Calculated properties

| compound | system | functional | remark | shortest adsorbate–surface I–Si distance (I of the adsorbate, Si of the surface) [Å] | h(Ti) of the precursor above the uppermost heavy atom of the unperturbed layer [Å] | net Bader charge on the adsorbed molecule [e] |
|---|---|---|---|---|---|---|
| amorphous SiO$_2$ with 4.1 OH/nm² | TiI4 adsorbed on a full inhibitor layer of (dimethylamino)trimethylsilane (bound by SiMe3(NMe2) + H* → SiC3H9* + C2H7N; 2.8 per nm²), less one molecule per cell,, slab cell with a surface area of 1.45 nm² | r2SCAN+rVV10 | one patch of a glass that a learned potential made; the slab has a lower form | 3.94 | 1.5 | 0.05 |